When BC* on Al/Sc-terminated Al3Sc(111) is calculated with rev-vdW-DF2, the nearest surface Al distance from adsorbate B is 2.03 Å, the nearest surface Sc distance from adsorbate B is 2.79 Å, the nearest surface Al distance from adsorbate C is 1.96 Å, the nearest surface Sc distance from adsorbate C is 2.19 Å and the B–C bond distance in the adsorbate is 1.44 Å.
We ran rev-vdW-DF2 on surface-bound B2 on aluminum-terminated Al3Ta(110) and found that its nearest surface Al distance from adsorbate B is 2.06 Å, its nearest surface Ta distance from adsorbate B is 2.40 Å and its B–B bond distance in the adsorbate is 1.63 Å.